Simulation summary

- amorphous ternary oxide containing indium and gallium in a mole ratio of 1 to 5, O atom (neighbours Ga at 1.77 Å (which has 4 O), Ga at 1.78 Å (4 O); 2.34 Å from the defect) at interstitial H (charge -1; as H on metal; nearest metals In at 1.7 Å, Ga at 2.3 Å, Ga at 2.7 Å, Ga at 2.9 Å and Ga at 3.0 Å): DFT (r2SCAN) (remark: such values missed their lab check; a learned potential made the glass; usually not the lowest form at this charge; includes a lasting rearrangement of the glass; the sign means little, as η is near 1) quadrupole coupling C_Q of ¹⁷O 4.76 MHz, field-gradient asymmetry η 0.96
- In-Ga-Zn oxide (amorphous, 4:1:1 metal atomic ratio), O atom (bonded to 3 In and 1 Ga; 2.88 Å from the defect) at interstitial H (charge -1; as H on metal; nearest metals Zn at 1.6 Å, In at 1.9 Å, Ga at 2.8 Å, In at 2.9 Å and Ga at 3.0 Å): LAK on r2SCAN geometries (remark: such values missed their lab check; a learned potential made the glass; usually not the lowest form at this charge; includes a lasting rearrangement of the glass) quadrupole coupling C_Q of ¹⁷O 3.37 MHz
- amorphous ternary oxide containing indium and gallium in a mole ratio of 2 to 1, O atom (bonded to 3 In; 2.95 Å from the defect) at an O vacancy (charge +2; the missing O was bonded to 2 In and 1 Ga; nearest metals Ga at 2.1 Å, In at 2.3 Å, In at 2.4 Å, In at 3.4 Å and In at 3.6 Å): DFT (r2SCAN) (remark: such values missed their lab check; a learned potential made the glass) quadrupole coupling C_Q of ¹⁷O 5.97 MHz, field-gradient asymmetry η 0.41
- In-Ga-Zn oxide (amorphous, 1:3:2 metal atomic ratio), O atom (bonded to 1 In, 1 Ga and 1 Zn; 3.15 Å from the defect) at an O vacancy (charge 0; the missing O was bonded to 2 In, 1 Ga and 1 Zn; nearest metals In at 1.8 Å, Zn at 1.9 Å, In at 2.3 Å, Zn at 3.2 Å and Ga at 3.2 Å): HSE06 on r2SCAN geometries (remark: such values missed their lab check; a learned potential made the glass; includes a lasting rearrangement of the glass) quadrupole coupling C_Q of ¹⁷O 4.04 MHz
- amorphous ternary oxide containing indium and gallium in a mole ratio of 1 to 2, O atom (bonded to 2 In and 2 Ga; 2.50 Å from the defect) at an O vacancy holding one H (charge -1; as H on metal; the missing O was bonded to 3 In and 1 Ga; nearest metals Ga at 1.8 Å, In at 2.2 Å, In at 2.4 Å, In at 2.7 Å and Ga at 2.8 Å): DFT (r2SCAN) (remark: such values missed their lab check; a learned potential made the glass; metals trap two of the electrons, and in HSE06 such forms are almost never as stable as charge +1; includes a lasting rearrangement of the glass) quadrupole coupling C_Q of ¹⁷O 3.32 MHz, field-gradient asymmetry η 0.37
- amorphous ternary oxide containing indium and zinc in a mole ratio of 5 to 1, O atom (bonded to 3 In and 1 Zn; 2.32 Å from the defect) at an O vacancy (charge 0; the missing O was bonded to 3 In; nearest metals In at 2.3 Å, In at 2.3 Å, In at 2.4 Å, In at 2.8 Å and In at 3.2 Å): HSE06 on r2SCAN geometries (remark: such values missed their lab check; a learned potential made the glass; the sign means little, as η is near 1) quadrupole coupling C_Q of ¹⁷O -3.22 MHz
- In-Ga-Zn oxide (amorphous, 1:2:1 metal atomic ratio), O atom (bonded to 1 In, 1 Ga and 2 Zn at 1.91 to 2.39 Å), pristine structure from quench run 5: DFT (r2SCAN) (remark: such values missed their lab check; a learned potential made the glass) quadrupole coupling C_Q of ¹⁷O 4.62 MHz, field-gradient asymmetry η 0.60
- amorphous In-Ga-Zn oxide (In:Ga:Zn = 2:3:1), O atom (bonded to 2 Ga and 1 Zn; 2.60 Å from the defect) at interstitial H (charge -1; as H on metal; nearest metals Ga at 1.6 Å, Ga at 2.3 Å, Ga at 2.5 Å, Ga at 2.7 Å and Ga at 3.0 Å): HSE06 on r2SCAN geometries (remark: such values missed their lab check; a learned potential made the glass; usually not the lowest form at this charge) quadrupole coupling C_Q of ¹⁷O 4.83 MHz
- amorphous ternary oxide containing gallium and zinc in a mole ratio of 1 to 1, O atom (bonded to 2 Ga and 2 Zn; 3.78 Å from the defect) at interstitial H (charge +1; as a hydroxyl; nearest metals Zn at 2.5 Å, Ga at 2.5 Å, Ga at 2.5 Å, Ga at 2.6 Å and Zn at 2.8 Å): DFT (r2SCAN) (remark: such values missed their lab check; a learned potential made the glass; includes a lasting rearrangement of the glass) quadrupole coupling C_Q of ¹⁷O 2.29 MHz, field-gradient asymmetry η 0.77
- amorphous ternary oxide containing indium and zinc in a mole ratio of 1 to 5, O atom (bonded to 2 In and 2 Zn; 2.68 Å from the defect) at interstitial H (charge +1; as a hydroxyl; nearest metals Zn at 2.2 Å, Zn at 2.3 Å, Zn at 2.4 Å, Zn at 2.5 Å and Zn at 2.6 Å): HSE06 on r2SCAN geometries (remark: such values missed their lab check; a learned potential made the glass) quadrupole coupling C_Q of ¹⁷O -3.04 MHz
- In-Ga-Zn oxide (amorphous, 2:1:3 metal atomic ratio), O atom (bonded to 2 In and 2 Zn; 3.42 Å from the defect) at interstitial H (charge -1; as a hydroxyl; nearest metals Zn at 2.5 Å, In at 2.7 Å, Zn at 2.7 Å, Zn at 2.8 Å and In at 3.1 Å): LAK on r2SCAN geometries (remark: such values missed their lab check; a learned potential made the glass; metals trap two of the electrons, and in HSE06 such forms are almost never as stable as charge +1; includes a lasting rearrangement of the glass) quadrupole coupling C_Q of ¹⁷O -3.46 MHz
- amorphous ternary oxide containing gallium and zinc in a mole ratio of 2 to 1, O atom (of a hydroxyl; neighbours Zn at 2.03 Å (which has 4 O), Ga at 2.04 Å (5 O), Zn at 2.15 Å (4 O); H at 0.970 Å; 0.97 Å from the defect) at interstitial H (charge -1; as a hydroxyl; nearest metals Ga at 2.4 Å, Zn at 2.4 Å, Zn at 2.5 Å, Ga at 3.0 Å and Ga at 3.4 Å): LAK on r2SCAN geometries (remark: such values missed their lab check; a learned potential made the glass; metals trap two of the electrons; includes a lasting rearrangement of the glass) quadrupole coupling C_Q of ¹⁷O -5.91 MHz, field-gradient asymmetry η 0.58
- amorphous Ga-Zn oxide (Ga:Zn = 5:1), O atom (bonded to 2 Ga and 1 Zn; to 3 Ga without the defect; 2.92 Å from the defect) at an O vacancy (charge 0; the missing O was bonded to 2 Ga and 1 Zn; nearest metals Ga at 1.3 Å, Zn at 1.8 Å, Ga at 2.4 Å, Ga at 2.9 Å and Zn at 3.5 Å): LAK on r2SCAN geometries (remark: such values missed their lab check; a learned potential made the glass) quadrupole coupling C_Q of ¹⁷O 4.33 MHz
- amorphous In-Ga-Zn oxide (In:Ga:Zn = 3:1:2), O atom (bonded to 3 In and 1 Zn; 3.77 Å from the defect) at interstitial H (charge +1; as a hydroxyl; nearest metals Zn at 2.4 Å, Zn at 2.5 Å, Zn at 2.7 Å, Zn at 2.8 Å and Ga at 3.1 Å): LAK on r2SCAN geometries (remark: such values missed their lab check; a learned potential made the glass) quadrupole coupling C_Q of ¹⁷O -2.32 MHz
- In-Ga-Zn oxide (amorphous, 4:2:3 metal atomic ratio), O atom (bonded to 1 In, 1 Ga and 1 Zn; 3.18 Å from the defect) at an O vacancy (charge 0; the missing O was bonded to 1 In, 1 Ga and 1 Zn; nearest metals Ga at 1.7 Å, Zn at 1.9 Å, In at 2.4 Å, Zn at 3.0 Å and Zn at 3.5 Å): DFT (r2SCAN) (remark: such values missed their lab check; a learned potential made the glass) quadrupole coupling C_Q of ¹⁷O 4.86 MHz, field-gradient asymmetry η 0.56
- In-Ga-Zn oxide (amorphous, 5:1:6 metal atomic ratio), O atom (bonded to 2 In and 1 Zn; to 3 In and 1 Zn without the defect; 3.26 Å from the defect) at an O vacancy holding one H (charge +1; as H on metal; the missing O was bonded to 3 In; nearest metals In at 2.1 Å, In at 2.3 Å, In at 2.5 Å, Zn at 3.4 Å and In at 3.5 Å): LAK on r2SCAN geometries (remark: such values missed their lab check; a learned potential made the glass) quadrupole coupling C_Q of ¹⁷O 0.84 MHz